Calculated properties

[RPBE] Mo-doped Σ7 (321)[1̄11] symmetric tilt grain boundary of fcc Rh, with 1.23 solute atoms per square nanometre (remark: the same calculation in r2SCAN missed its lab check; the solute's site lies off the boundary plane): E_seg at the most stable site (reference: most stable site in bulk Rh, negative = bound) = -0.02 eV